Simulation summary

Nd[B(OH)₄](SO₄)·2H₂O in P2₁/m
functional: r2SCAN+rVV10 shifted to the HSE06 gap
long-wavelength index of refraction: 1.58
ε∞: 2.48
n(589 nm): 1.59
long-wavelength birefringence: 0.036
optical birefringence at 589 nm: 0.038
νd: 81

C₁₂H₁₇N₄O₆P in Pmn2₁
functional: r2SCAN+rVV10
EFG Vzz (P): -1.49 ×10²¹ V/m²
η of the EFG at P: 0.66

RhPd3As2 in Ibam
functional: r2SCAN
resistivity × MFP, worst axis: 28.5 ×10⁻¹⁶ Ω m²

Y₅Se₅S₂ in C2/m
functional: r2SCAN+rVV10
average Y Bader charge: 1.93 e
average Se Bader charge: -1.38 e
average S Bader charge: -1.39 e

δ-Ga₂O₃
functional: r2SCAN
closest Ga–O contact distance: 1.93 Å

PdRhZr₂ in Amm2
functional: r2SCAN
zirconium 4d occupation number per atom: 2.9
band center ε_4d − EF of occupied Zr states: -2.40 eV
rhodium 4d occupation number per atom: 8.3
band center ε_4d − EF of occupied Rh states: -2.90 eV
palladium 4d occupation number per atom: 9.1
band center ε_4d − EF of occupied Pd states: -4.04 eV

ZnCePN in R-3m
functional: r2SCAN
in-plane (ab) electron effective mass: 7.8 m_0
electron m* (∥ c): 2.3 m_0

VRhO₄ in Pnc2
functional: r2SCAN
EFG Vzz (Rh): 3.32 ×10²¹ V/m²
η of the EFG at Rh: 0.35
EFG Vzz (V): 6.03 ×10²¹ V/m²
η of the EFG at V: 0.87
magnitude of the V quadrupole coupling constant: 7.58 MHz
highest pure quadrupole resonance frequency of vanadium: 1.49 MHz

InRhBa in P2₁/c
functional: r2SCAN
unscreened plasma frequency: 2.28 eV
RMS Fermi velocity: 3.45 ×10⁵ m/s
ρλ: 35.5 ×10⁻¹⁶ Ω m²
smallest principal plasma frequency: 1.77 eV
highest plasma frequency ωp in any direction: 2.69 eV
electrical resistivity times electron mean free path (ρ·λ) for transport along the best axis: 25.8 ×10⁻¹⁶ Ω m²

CuCaSrO₃ in Imm2
functional: r2SCAN+U
EFG Vzz (Sr): -0.64 ×10²¹ V/m²
η of the EFG at Sr: 0.38
magnitude of the Sr quadrupole coupling constant: 4.71 MHz
highest pure quadrupole resonance frequency of strontium: 0.775 MHz
EFG Vzz (Ca): 1.13 ×10²¹ V/m²
η of the EFG at Ca: 0.34

Ba2Pt6SbP in C2/m
functional: r2SCAN
antimony 5p occupation number per atom: 3.7
band center ε_5p − EF of occupied Sb states: -4.23 eV
phosphorus 3p occupation number per atom: 3.6
band center ε_3p − EF of occupied P states: -5.41 eV

Al₃GaPd₄Ca₂ in P-4m2
functional: r2SCAN
ε′(633 nm): -12
imaginary part of the dielectric constant at a wavelength of 633 nm: 9.8